{"compound": "hexagonal Li₅Pt₃B", "space_group": "P6̄2m", "method": "a learned potential", "energy difference E(lowest other structure found) − E(crystal) with both relaxed by an ML potential instead of DFT [meV per atom]": 15}